At the DFT-r2SCAN level, CoVWN4 [Imm2] shows a ΔH_f of -0.46 eV per atom. According to DFT-r2SCAN, Hf3V7CrAl [P3m1] has a ΔH_f of 0.00 eV per atom. At the DFT-r2SCAN level, Ge5OSe4 [P2_1/c] shows a ΔH_f of -0.40 eV per atom. At the DFT-r2SCAN level, Mn3SnN [Cmcm] shows a ΔH_f of -0.31 eV per atom. At the DFT-r2SCAN level, Tl2MoSe4 [C2] shows a ΔH_f of -0.50 eV per atom. According to DFT-r2SCAN, ScTi2Mn [P4/mmm] has a ΔH_f of -0.05 eV per atom. According to DFT-HSE06, Ba2(VO)3(PF6)F12 [R32] (no spin) has a ΔH_f of -3.08 eV per atom. At the DFT-r2SCAN level, germanium(IV) oxide [Fd-3m] shows a ΔH_f of -1.62 eV per atom. Experiment gives GeO2 (phase not stated) a formation enthalpy of -128.6 kcal/mol (298 K). At the DFT-r2SCAN level, Lu2MgSnO6 [P2_1/c] shows a ΔH_f of -3.07 eV per atom. At the DFT-r2SCAN level, Co2Pt8Be7Ga3 [Pmmm] (no spin) shows a ΔH_f of -0.63 eV per atom. At the DFT-r2SCAN level, Ta4N [P2/m] shows a ΔH_f of -0.62 eV per atom. At the DFT-r2SCAN level, Pd6Si [Cmcm] shows a ΔH_f of -0.31 eV per atom. At the r²SCAN+rVV10 level, Na3MoO5 [I4/mmm] shows a ΔH_f of -2.02 eV per atom. According to DFT-r2SCAN, WMo6Re2C9 [P-62m] has a ΔH_f of -0.14 eV per atom. According to r²SCAN+rVV10, CrTa18Nb4WS16 [Pm] has a ΔH_f of -0.85 eV per atom. According to DFT-r2SCAN, NbVAsP [P2_1/m] has a ΔH_f of -0.82 eV per atom.